NbV₃Mo₄ [P4/mmm] | r2SCAN | plasma frequency 7.58 eV | rms band velocity at the Fermi level 7.41 ×10⁵ m/s | ρ0 × λ 6.69 ×10⁻¹⁶ Ω m² | ħω_p,min 7.57 eV | maximum plasma frequency 7.59 eV | electrical resistivity times electron mean free path (ρ·λ) for transport along the best axis 6.65 ×10⁻¹⁶ Ω m²
Ag₃Al₅ [Cm] | r2SCAN | elastic modulus c11 154 GPa | elastic modulus c12 89.9 GPa | elastic modulus c13 79.2 GPa | elastic modulus c22 147 GPa | elastic modulus c23 59.6 GPa | elastic modulus c33 154 GPa